At the DFT-PBE level, MoNb [Cmmm] (applied [010]–[100] shear of +2.25%) shows a mean nearest-neighbour distance of 2.778 angstrom, a minimum first-shell coordination distance d_min of Nb of 2.778 angstrom and a maximum first-shell Nb–neighbour separation r_max of 2.838 angstrom. At the PET-OMat-S (machine-learned potential) level, tetragonal SiS2 [I-42d] (+1.5% biaxial strain in the (001) plane) shows a strain energy per atom of 0.697 meV/atom and a mean in-plane stress σ∥ (positive = tensile) of 0.326 GPa. According to r²SCAN+rVV10, RuGeS₄ [Cmmm] (at 2.5 GPa) has a density of electronic states g(E) within roughly 0.2 eV on either side of the Fermi level of 0.443 states/eV per atom. According to DFT-PBE, β-NaS [P63/mmc] (+3% biaxial strain in the (11-20) plane) has a conduction-band effective mass of 0.45 m0. At the DFT (LDA) level, a freestanding sheet of Bi₂Se₃ shows a mean nearest-neighbour distance of 2.862 angstrom, a height difference Δz between the highest and lowest atoms of 6.943 angstrom, a lattice parameter a of 4.070 angstrom and an average Se-site bond length (first coordination sphere) of 2.925 angstrom. According to WC, bcc Fe [Im3̄m] has a density of electronic states g(E) within roughly 0.2 eV on either side of the Fermi level of 0.948 states/eV per atom, a mean Fermi velocity ⟨vF⟩ of 4.219 10⁵ m/s, a spin polarisation of the electronic states near the Fermi level of 43.26 % and a largest atomic spin magnetic moment of 2.109 μ_B. Experiment gives it an ordered moment of 2.2 μB (bcc, for Fe, 0 K, neutron diffraction). According to AM05, HfCuSrO₄ [I4mm] has a formation enthalpy of -2.4 eV/atom. According to DFT (LDA), bcc Ti has a density of electronic states g(E) within roughly 0.2 eV on either side of the Fermi level of 2.009 states/eV per atom and a mean Fermi velocity ⟨vF⟩ of 3.254 10⁵ m/s. According to DFT-PBE, AlMnVC [P3m1] (ordered P3m1 structure with 33% unlike-atom pairs) has a total magnetic moment per atom of 0.4 Bohr magnetons per atom. At the DFT (LDA) level, TaNb3Co8 [R3m] (+1.6% uniaxial strain along [0001]) shows a density of electronic states g(E) within roughly 0.4 eV on either side of the Fermi level of 1.580 states/eV per atom and a largest atomic spin magnetic moment of 0.002 μ_B. At the HSE06@PBE level, PtZnF₆ [R3̄] (+0.5% [112̄0] uniaxial strain) shows a calculated band gap of 4.3 eV. At the DFT-PBE level, a sheet of GeTe shows a calculated minimum direct band gap of 0.781 eV.